Calculated properties

Compound, Symmetry, Functional, Magnetic moment per atom [μB per atom]
Cd4Au2K, No. 139, r2SCAN, 0.0
PbGeS2, No. 14, HSE06+D3, 0.0
Hf3MgN, No. 63, r2SCAN, 0.0
K2Se2O7, C2/c, r2SCAN, 0.0